Computed values

Within DFT-LDA, the (101̄0) surface plane of zirconium germanide (Zr₂Ge) (space group P6̄2m) (6.4 Å thick layer) is found to have a N(E) within ~0.2 eV of E_F of 1.602 states/eV per atom. An arsenic-for-phosphorus substitution (AsP) in copper thiophosphate (space group I4̄2m) (1/4 substitution) was studied in DFT (PBEsol), where its threshold energy for strong absorption (10 per micrometer) equals 1.475 eV, its optical reflectivity at a wavelength of 589 nm equals 31.43 %, its refractive index at a wavelength of 589 nm equals 3.377, its 589 nm extinction coefficient equals 0.735, its refractive index at a wavelength of 193 nm equals 2.407 and its 193 nm extinction coefficient equals 1.596.